DFT results

According to HSE06 on r2SCAN geometries, the 24 Ga atoms in underdense amorphous InGaZnO₄ of density 4.75 g/cm³ (defect-free, melt-quenched sample 1) (remark: such values missed their lab check; a learned potential made the glass) has a mean abs(C_Q) of Ga-71 over all sites of 18.0 MHz and a mean absolute ⁷¹Ga quadrupolar coupling constant C_Q over the 22 sites coordinated by 4 O atoms of 18.5 MHz.